First-principles data

Au<sub>3</sub>Pd<sub>2</sub>Sc<sub>3</sub> (#189), 197Au Mössbauer spectrum / r2SCAN / ΔE<sub>Q</sub>(Au) 3.37 mm/s / main component V<sub>zz</sub> of the EFG tensor at Au 31.8 ×10²¹ V/m² / Au-site field-gradient asymmetry parameter 0.05
Mg2ZnO3 (Cmc21), interstitial O / r2SCAN with HSE06 band edges (remark: further charges may be stable) / (+/0) donor level above the valence band 0.74 eV / (0/2-) transition level above the valence band 3.40 eV / (0/2-) transition level below the conduction band 0.90 eV
MnPt5Cu4 (Pmma) / r2SCAN / main component V<sub>zz</sub> of the EFG tensor at Mn -0.07 ×10²¹ V/m² / Mn-site field-gradient asymmetry parameter 0.06 / Mn quadrupolar coupling constant C<sub>Q</sub> (absolute value) 0.594 MHz / highest Mn NQR frequency 0.178 MHz
Y3Zn2In (P4/mmm) / r2SCAN / maximum ρλ over the transport axes 27.3 ×10⁻¹⁶ Ω m²